r²SCAN predicts that a neutral tellurium-on-platinum antisite defect (Te_Pt) (next to 2 Ag and 4 Te) in Pt2AgTe3 (space group P-3m1) (supercell of 36 atoms) has a mean radial displacement of the defect's first coordination shell (positive outward) of 0.262 angstrom and a maximum atomic displacement in the host lattice of 0.336 angstrom.
DFT-LDA predicts that a (110) slab of Tl2Cu2SnSe4 (space group Fmm2) (4.0 Å thick) (remark: doubtful: it includes the strain energy of another functional's geometry) has a surface formation energy of 0.3 J/m^2.